Calculated properties

Compound & Symmetry & System & Functional & Remark & Result \\
\hline
Al4SbPBi2 & I-4 & - & r²SCAN & - & average volume per atom 28.1 Å^3/atom \\
barium calcium zinc germanide BaCaZn$_2$Ge$_2$ & P$\bar{3}$m1 & - & r²SCAN & - & calculated band-gap energy 0.00 eV \\
calcium nickel copper silicide CaNiCuSi$_2$ & I$\bar{4}$m2 & - & r²SCAN & - & electrical resistivity at 300 K 12.9 micro-ohm cm \\
Mo-Pt-Ni compound Mo$_2$PtNi & Cmmm & - & HSE06 & - & calculated band-gap energy 0.00 eV \\
V-Fe compound VFe$_2$ & Immm & - & WC & doubtful & net magnetization 1.09 μB per atom \\
Ge$_3$Si$_{11}$ & R3m & under uniaxial strain of +0.8% in the [1$\bar{1}$00] direction & Tersoff (force field) & without LO-TO splitting & highest-frequency Γ mode without LO–TO splitting 520 cm-1 \\
Zr-Pd-Au compound ZrPd$_2$Au & I4/mmm & - & HSE06 & - & DOS near E$_F$ (about ±0.2 eV) 0.278 states/eV per atom; ⟨v$_F$⟩ 6.970 10⁵ m/s; G$_H$ 72.41 GPa; Hill Young's modulus E$_H$ 191.1 GPa; single-crystal elastic constant C11 238.3 GPa; single-crystal elastic constant C12 155.0 GPa \\
Hg$_4$Se$_3$Te & R3m & lattice parameters set to Cd$_4$Se$_3$Te values & PET-OMat-S (machine-learned potential) & - & lowest zone-center optical phonon frequency (negative if imaginary) 18.34 cm-1 \\